Crystal  Space group  Case  Theory  E_vac − E_VBM [eV]
(010)-oriented ordered Sn₀.₂₅Ge₀.₇₅Te surface  Cm  6.3 Å thick  DFT-PBEsol  4.7